Simulation summary

crystal	case	functional	remark	In 1s binding energy shift without final-state effects, relative to the In average in the defect-free film [eV]	defect-induced initial-state shift in the In 1s binding energy of the same atom [eV]
amorphous InGaZnO4 with a low mass density of 5.53 g cm⁻³	In atom (bonded to 5 O; 2.66 Å from the defect) at interstitial H (charge +1; as a hydroxyl; nearest metals Ga at 2.5 Å, In at 2.7 Å, In at 2.7 Å, In at 2.8 Å and Zn at 3.1 Å)	r²SCAN	not checked against measurements; a learned potential made the glass; without the cell's charged background, about 0.2 eV higher per unit of positive charge; with the core hole its sign may differ	0.19	0.14